- LiCr3Cl8 (R-3m): r2SCAN+U+rVV10 Fermi-level density of states 0.76 per eV per atom
- RuV₃Zr₂ (R3̄m, rhombohedral): DFT (r2SCAN) Fermi-level density of states 0.91 per eV per atom
- CoMnGe (Pnma, orthorhombic): DFT (r2SCAN) Fermi-level density of states 0.16 per eV per atom
- Co₂BaGeAs (I4mm, tetragonal): DFT (r2SCAN) Fermi-level density of states 0.50 per eV per atom
- AlGa₂ZnAs₄ (I4̄2m, tetragonal): DFT (r2SCAN) Fermi-level density of states 0.33 per eV per atom
- Rh₂TiZr (Cmcm, orthorhombic): DFT (r2SCAN) Fermi-level density of states 0.49 per eV per atom
- Zn₅AgCu₄ (P4/mmm, tetragonal): DFT (r2SCAN) Fermi-level density of states 0.25 per eV per atom
- BaY4S6 (Cmcm): DFT (r2SCAN) Fermi-level density of states 0.31 per eV per atom